reaction Ti(N(CH3)2)3Cp(g) + 2 SiH3CH3(g) → TiSi2(s) + CpH(g) + HN(CH3)2(g) + 2 CH3NCH2(g) + 2 H2(g) + 2 CH4(g); ωB97M(2) with measured sublimation enthalpies and rev-vdW-DF2's formation energy of the solid (remark: the same calculation in ωB97M-V missed its lab check); ΔHr at 298 K 1.89 eV
a 4-layer stack of GaSe in AbbA BccB AbbA BaaB stacking, sites lettered from the bottom, anions in capitals; HSE06 on r2SCAN+rVV10 geometries (remark: not checked against measurements); average electrostatic potential at the atoms of layer 2 relative to those of layer 1 (layers numbered from the bottom) -7.8 mV; average electrostatic potential at the atoms of layer 3 relative to those of layer 2 (layers numbered from the bottom) 16.0 mV; average electrostatic potential at the atoms of layer 4 relative to those of layer 3 (layers numbered from the bottom) -8.6 mV
amorphous In-Ga-Zn oxide (In:Ga:Zn = 2:1:1), Zn atom (bonded to 4 O at 1.94 to 2.01 Å), defect-free, quenched sample 8; DFT (r2SCAN) (remark: such values missed their lab check; a learned potential made the glass); ⁶⁷Zn quadrupole coupling C_Q (eQV_zz/h) -10.6 MHz; quadrupole asymmetry parameter η 0.83
protonolysis reaction MoF6(g) + HBr(g) → MoBrF5(g) + HF(g); CCSD(T)//ωB97X-D3(BJ) (remark: the same calculation in ωB97M-V missed its lab check on activation energies; part of the path wasn't followed, so the barrier may be higher; its basis overbinds saddles with such heavy atoms, so the barrier is probably too low); activation enthalpy ΔH‡ at 298 K for the singlet pathway from isolated reactants 95.9 kJ mol⁻¹